DFT results

GaAlB2N4 in Cm / PBEsol / hole mass (harmonic mean over directions) 0.653 m_e / shear modulus (Hill average) 174.8 GPa / Young's modulus (Hill average) 429.4 GPa / Poisson's ratio (Hill average) 0.228 / Vickers hardness (empirical estimate) 26.40 GPa
HfTi3Si2C6 in P3m1 / GLLB-SC / hole mass (harmonic mean over directions) 2.591 m_e